First-principles data

compound & symmetry & theory & VB1–VB2 splitting [eV] \\
\hline
RaAt2 & No. 225 & r2SCAN+rVV10 & 0.23 \\
Cs2Pm2ZrSe6 & No. 12 & r2SCAN+rVV10 & 0.00 \\